With PET-OMAD-S (machine-learned potential), we obtain for NbSiC2 (space group P-4m2) (remark: without LO-TO splitting) a maximum zone-center phonon frequency (no LO-TO splitting) of 731 cm^-1.